DFT results

crystal, system, functional, remark, result
gas-phase reaction CH2CHI → C2H2 + HI, -, r2SCAN-D4//PBE0-D3(BJ), not checked against measurements, reaction enthalpy at 298 K 144.2 kJ/mol
gas-phase reaction WO2Br2 + SiH4 → WO2HBr + SiH3Br, -, PBE0-D3(BJ), not checked against measurements, reaction enthalpy at 298 K 49.8 kJ/mol; entropy of reaction at 298 K and 1 bar 26 J/(mol K)
gas-phase reaction CrO2(OiPr)2 → CrO2H(OiPr) + Me2CO, -, CCSD(T)//PBE0-D3(BJ), not checked against measurements, reaction enthalpy at 298 K 131.8 kJ/mol
gas-phase reaction RuO4 + SiCl(OSiH3)3 → RuO3(OSi(OSiH3)3)Cl, second reactant: a molecular model of a chloride; surface modeled: silica, ωB97M-V//ωB97X-D3(BJ), "not checked against measurements; a species has a lower, rearranged form", "enthalpy of reaction at 298 K 77.7 kJ/mol; ΔG_rxn (100 °C, 1 bar) 140.2 kJ/mol; ΔG_rxn (200 °C, 1 bar) 157.5 kJ/mol; ΔG_rxn (300 °C, 1 bar) 174.8 kJ/mol; ΔG_rxn (400 °C, 1 bar) 191.9 kJ/mol"
gas-phase reaction Si(NiPr2)(OMe)3 → SiH(OMe)3 + iPrN=CMe2, -, r2SCAN-D4//PBE0-D3(BJ), not checked against measurements, reaction enthalpy at 298 K 135.8 kJ/mol
gas-phase reaction Nb(CH3O)5 → NbH(CH3O)4 + HCHO, -, ωB97M-V//PBE0-D3(BJ), not checked against measurements, reaction enthalpy at 298 K 204.0 kJ/mol
the gas-phase reaction CH2CHNH2 → C2H2 + NH3, -, PBE0-D3(BJ), not checked against measurements, reaction enthalpy at 298 K 165.3 kJ/mol; entropy of reaction at 298 K and 1 bar 126 J/(mol K)
gas-phase reaction Si(CH3)3(N(CH3)2) + SiF(OSiH3)3 → SiF(CH3)3 + Si(OSiH3)3(N(CH3)2), second reactant: a molecular model of a fluoride; surface modeled: silica, PBE0-D3(BJ)//ωB97X-D3(BJ), not checked against measurements, enthalpy of reaction at 298 K -18.8 kJ/mol
gas-phase formation of Nb(CH3O)Cl4 and HCl from NbCl5 and CH3OH by protonolysis, -, CCSD(T)//ωB97X-D3(BJ), the same calculation in ωB97M-V missed its lab check on transition metals' reaction enthalpies, enthalpy of reaction at 298 K -43.8 kJ/mol
gas-phase reaction HfCl4 + HF → HfFCl3 + HCl, -, CCSD(T)//PBE0-D3(BJ), -, reaction enthalpy at 298 K -25.0 kJ/mol
vapor-phase conversion of Si(CH3)4 and BH3 into SiH(CH3)3 and BH2CH3 by exchange of ligands, -, PW6B95-D3(BJ)//ωB97X-D3(BJ), not checked against measurements, enthalpy of reaction at 298 K -12.9 kJ/mol
the gas-phase protolysis Si(CH3)4 + HCOOH → Si(CH3)3(OCHO) + CH4, -, CCSD(T)//ωB97X-D3(BJ), -, enthalpy of reaction at 298 K -109.8 kJ/mol
gas-phase reaction SiCl3N(C(CH3)(NCH(CH3)2))(CH(CH3)2) → CH3CH(CH3)NC(CH3)NC(CH3)CH3 + SiHCl3, -, optB88-vdW//PBE0-D3(BJ), not checked against measurements, reaction enthalpy at 298 K 149.6 kJ/mol
gas-phase reaction Al(CH2CHCH2)Cl2 → Al(CH2CHCH2)Cl + Cl, -, CCSD(T)//PBE0-D3(BJ), not checked against measurements, reaction enthalpy at 298 K 480.1 kJ/mol
vapor-phase conversion of Pt(CH2CHCH2)2 and AlCl3 into Pt(CH2CHCH2)Cl and Al(CH2CHCH2)Cl2 by exchange of ligands, -, CCSD(T)//ωB97X-D3(BJ), not checked against measurements, enthalpy of reaction at 298 K 123.5 kJ/mol
vapor-phase conversion of Ga(C2H5)3 and AlH3 into GaH(C2H5)2 and AlH2(C2H5) by exchange of ligands, -, PW6B95-D3(BJ)//ωB97X-D3(BJ), not checked against measurements, enthalpy of reaction at 298 K -10.0 kJ/mol
gas-phase ligand exchange via proton transfer MoCl5 + CH3CH(CH3)OH → Mo(CH3CH(CH3)O)Cl4 + HCl, -, ωB97M-V//ωB97X-D3(BJ), this method missed its lab check on transition metals' reaction enthalpies, "enthalpy of reaction at 298 K -62.3 kJ/mol; ΔG_rxn (100 °C, 1 bar) -50.9 kJ/mol; ΔG_rxn (200 °C, 1 bar) -47.1 kJ/mol; ΔG_rxn (300 °C, 1 bar) -43.3 kJ/mol; ΔG_rxn (400 °C, 1 bar) -39.4 kJ/mol"
gas-phase reaction SiH3OCH(CH2N(CH3)2)(CH3) → CH3N(CH3)CH2C(CH3)O + SiH4, -, PBE0-D3(BJ), not checked against measurements, reaction enthalpy at 298 K 148.2 kJ/mol; entropy of reaction at 298 K and 1 bar 168 J/(mol K)
the gas-phase reaction Ti(nPr)4 → TiH(nPr)3 + propene, -, r2SCAN-D4//PBE0-D3(BJ), not checked against measurements, reaction enthalpy at 298 K 125.7 kJ/mol
gas-phase reaction Ru(tmm)(CO)3 → Ru(CO)3 + tmm, tmm: trimethylenemethane, PBE0-D3(BJ), "not checked against measurements; a species has a lower, rearranged form", reaction enthalpy at 298 K 418.9 kJ/mol; entropy of reaction at 298 K and 1 bar 215 J/(mol K)
gas-phase oxidative addition MoCp(CO)(NO) + H2O → MoHCp(OH)(CO)(NO), -, PW6B95-D3(BJ)//ωB97X-D3(BJ) (ωB97X-V for some structures), the same calculation in ωB97M-V missed its lab check on transition metals' reaction enthalpies, enthalpy of reaction at 298 K -66.8 kJ/mol
gas-phase reaction CH2NH → CH2N + H, -, CCSD(T)//PBE0-D3(BJ), -, reaction enthalpy at 298 K 366.9 kJ/mol
gas-phase reaction Al(C2H5)2(hfac) → Al(CF2C(O)CHC(CF3)O)(C2H5) + CH3CH2F, hfac: hexafluoroacetylacetonate, optB88-vdW//PBE0-D3(BJ), not checked against measurements, reaction enthalpy at 298 K 100.3 kJ/mol
gas-phase reaction Al(N(CH3)2)2(CH3O) → Al(N(CH3)2)(CH3O) + N(CH3)2, -, r2SCAN+rVV10//PBE0-D3(BJ), not checked against measurements, reaction enthalpy at 298 K 347.8 kJ/mol